Simulation summary

* YBO₃ (space group C2/c), temperature: 300: Boltzmann equation in PET-MAD, on a structure that the potential relaxed and DFT didn't average lattice thermal conductivity at 300 K from the Boltzmann transport equation with a machine-learned potential 6.09 W/m·K, BTE-calculated κ_latt in the direction of easiest heat flow at 300 K (ML interatomic potential) 6.48 W/m·K, LTC in the most thermally resistive direction at 300 K from the phonon Boltzmann equation with MLIP force constants 5.70 W/m·K, lattice thermal conductivity anisotropy ratio κ_max/κ_min at 300 K (BTE, machine-learned potential) 1.14, isotopically pure mean κ_L at 300 K (MLIP, BTE) 6.10 W/m·K, average phonon linewidth as a percentage of frequency at 300 K from a BTE calculation with a machine learning potential (MLP) 1.7 %
* PtGe₂O₆ (space group P4₂/mnm), temperature: 300, grain: 20: Boltzmann equation in PET-MAD, on a structure that the potential relaxed and DFT didn't average lattice thermal conductivity at 300 K from the Boltzmann transport equation with a machine-learned potential 27.92 W/m·K, BTE-calculated κ_latt in the direction of easiest heat flow at 300 K (ML interatomic potential) 30.43 W/m·K, LTC in the most thermally resistive direction at 300 K from the phonon Boltzmann equation with MLIP force constants 26.66 W/m·K, lattice thermal conductivity anisotropy ratio κ_max/κ_min at 300 K (BTE, machine-learned potential) 1.14, isotopically pure mean κ_L at 300 K (MLIP, BTE) 28.66 W/m·K, average phonon linewidth as a percentage of frequency at 300 K from a BTE calculation with a machine learning potential (MLP) 0.8 %
* SrTeS₃ (space group P2₁/c), temperature: 300: Boltzmann equation in PET-MAD, on a structure that the potential relaxed and DFT didn't average lattice thermal conductivity at 300 K from the Boltzmann transport equation with a machine-learned potential 0.88 W/m·K, BTE-calculated κ_latt in the direction of easiest heat flow at 300 K (ML interatomic potential) 0.99 W/m·K, LTC in the most thermally resistive direction at 300 K from the phonon Boltzmann equation with MLIP force constants 0.81 W/m·K, lattice thermal conductivity anisotropy ratio κ_max/κ_min at 300 K (BTE, machine-learned potential) 1.22, isotopically pure mean κ_L at 300 K (MLIP, BTE) 0.88 W/m·K, average phonon linewidth as a percentage of frequency at 300 K from a BTE calculation with a machine learning potential (MLP) 3.9 %
* SrAl2GeO6 (space group P63/m), temperature: 300: Boltzmann equation in PET-MAD, on a structure that the potential relaxed and DFT didn't average lattice thermal conductivity at 300 K from the Boltzmann transport equation with a machine-learned potential 10.58 W/m·K, BTE-calculated κ_latt in the direction of easiest heat flow at 300 K (ML interatomic potential) 12.81 W/m·K, LTC in the most thermally resistive direction at 300 K from the phonon Boltzmann equation with MLIP force constants 6.11 W/m·K, lattice thermal conductivity anisotropy ratio κ_max/κ_min at 300 K (BTE, machine-learned potential) 2.10, isotopically pure mean κ_L at 300 K (MLIP, BTE) 10.89 W/m·K, average phonon linewidth as a percentage of frequency at 300 K from a BTE calculation with a machine learning potential (MLP) 1.2 %
* SnPbKCs (space group C2/c), temperature: 300: Boltzmann equation in PET-MAD, on a structure that the potential relaxed and DFT didn't average lattice thermal conductivity at 300 K from the Boltzmann transport equation with a machine-learned potential 0.20 W/m·K, BTE-calculated κ_latt in the direction of easiest heat flow at 300 K (ML interatomic potential) 0.21 W/m·K, LTC in the most thermally resistive direction at 300 K from the phonon Boltzmann equation with MLIP force constants 0.19 W/m·K, lattice thermal conductivity anisotropy ratio κ_max/κ_min at 300 K (BTE, machine-learned potential) 1.12, isotopically pure mean κ_L at 300 K (MLIP, BTE) 0.20 W/m·K, average phonon linewidth as a percentage of frequency at 300 K from a BTE calculation with a machine learning potential (MLP) 6.0 %
* LuCo3O6 (space group Cmcm), temperature: 300: Boltzmann equation in PET-MAD, on a structure that the potential relaxed and DFT didn't average lattice thermal conductivity at 300 K from the Boltzmann transport equation with a machine-learned potential 31.27 W/m·K, BTE-calculated κ_latt in the direction of easiest heat flow at 300 K (ML interatomic potential) 43.55 W/m·K, LTC in the most thermally resistive direction at 300 K from the phonon Boltzmann equation with MLIP force constants 12.83 W/m·K, lattice thermal conductivity anisotropy ratio κ_max/κ_min at 300 K (BTE, machine-learned potential) 3.39, isotopically pure mean κ_L at 300 K (MLIP, BTE) 31.30 W/m·K, average phonon linewidth as a percentage of frequency at 300 K from a BTE calculation with a machine learning potential (MLP) 0.6 %
* Hg2CdTe2I2 (space group I212121), temperature: 300: Boltzmann equation in PET-MAD, on a structure that the potential relaxed and DFT didn't average lattice thermal conductivity at 300 K from the Boltzmann transport equation with a machine-learned potential 0.22 W/m·K, BTE-calculated κ_latt in the direction of easiest heat flow at 300 K (ML interatomic potential) 0.26 W/m·K, LTC in the most thermally resistive direction at 300 K from the phonon Boltzmann equation with MLIP force constants 0.18 W/m·K, lattice thermal conductivity anisotropy ratio κ_max/κ_min at 300 K (BTE, machine-learned potential) 1.45, isotopically pure mean κ_L at 300 K (MLIP, BTE) 0.22 W/m·K, average phonon linewidth as a percentage of frequency at 300 K from a BTE calculation with a machine learning potential (MLP) 6.8 %
* HgBa₂O₃ (space group R3̄m), temperature: 300: Boltzmann equation in PET-MAD (on a structure that the potential relaxed and DFT didn't) average lattice thermal conductivity at 300 K from the Boltzmann transport equation with a machine-learned potential 2.20 W/m·K, BTE-calculated κ_latt in the direction of easiest heat flow at 300 K (ML interatomic potential) 3.00 W/m·K, LTC in the most thermally resistive direction at 300 K from the phonon Boltzmann equation with MLIP force constants 1.70 W/m·K, lattice thermal conductivity anisotropy ratio κ_max/κ_min at 300 K (BTE, machine-learned potential) 1.77, isotopically pure mean κ_L at 300 K (MLIP, BTE) 2.20 W/m·K, average phonon linewidth as a percentage of frequency at 300 K from a BTE calculation with a machine learning potential (MLP) 6.9 %
* ULi₂O₄ (space group C2/m), temperature: 300: Boltzmann equation in PET-OMat, on a structure that the potential relaxed and DFT didn't average lattice thermal conductivity at 300 K from the Boltzmann transport equation with a machine-learned potential 8.67 W/m·K, BTE-calculated κ_latt in the direction of easiest heat flow at 300 K (ML interatomic potential) 16.98 W/m·K, LTC in the most thermally resistive direction at 300 K from the phonon Boltzmann equation with MLIP force constants 3.19 W/m·K, lattice thermal conductivity anisotropy ratio κ_max/κ_min at 300 K (BTE, machine-learned potential) 5.32, isotopically pure mean κ_L at 300 K (MLIP, BTE) 8.70 W/m·K, average phonon linewidth as a percentage of frequency at 300 K from a BTE calculation with a machine learning potential (MLP) 2.2 %
* ScAlO3 (space group R3c), temperature: 300: Boltzmann equation in PET-MAD, on a structure that the potential relaxed and DFT didn't average lattice thermal conductivity at 300 K from the Boltzmann transport equation with a machine-learned potential 13.84 W/m·K, BTE-calculated κ_latt in the direction of easiest heat flow at 300 K (ML interatomic potential) 14.32 W/m·K, LTC in the most thermally resistive direction at 300 K from the phonon Boltzmann equation with MLIP force constants 12.89 W/m·K, lattice thermal conductivity anisotropy ratio κ_max/κ_min at 300 K (BTE, machine-learned potential) 1.11, isotopically pure mean κ_L at 300 K (MLIP, BTE) 13.85 W/m·K, average phonon linewidth as a percentage of frequency at 300 K from a BTE calculation with a machine learning potential (MLP) 1.4 %
* TlCuSnSe3 (space group P-31m), temperature: 300: Boltzmann equation in PET-MAD, on a structure that the potential relaxed and DFT didn't average lattice thermal conductivity at 300 K from the Boltzmann transport equation with a machine-learned potential 0.62 W/m·K, BTE-calculated κ_latt in the direction of easiest heat flow at 300 K (ML interatomic potential) 0.75 W/m·K, LTC in the most thermally resistive direction at 300 K from the phonon Boltzmann equation with MLIP force constants 0.37 W/m·K, lattice thermal conductivity anisotropy ratio κ_max/κ_min at 300 K (BTE, machine-learned potential) 2.05, isotopically pure mean κ_L at 300 K (MLIP, BTE) 0.63 W/m·K, average phonon linewidth as a percentage of frequency at 300 K from a BTE calculation with a machine learning potential (MLP) 4.9 %
* NdAgTe₂ (space group P2₁2₁2₁), temperature: 300: Boltzmann equation in PET-OMat, on a structure that the potential relaxed and DFT didn't average lattice thermal conductivity at 300 K from the Boltzmann transport equation with a machine-learned potential 0.62 W/m·K, BTE-calculated κ_latt in the direction of easiest heat flow at 300 K (ML interatomic potential) 0.67 W/m·K, LTC in the most thermally resistive direction at 300 K from the phonon Boltzmann equation with MLIP force constants 0.58 W/m·K, lattice thermal conductivity anisotropy ratio κ_max/κ_min at 300 K (BTE, machine-learned potential) 1.15, isotopically pure mean κ_L at 300 K (MLIP, BTE) 0.62 W/m·K, average phonon linewidth as a percentage of frequency at 300 K from a BTE calculation with a machine learning potential (MLP) 6.4 %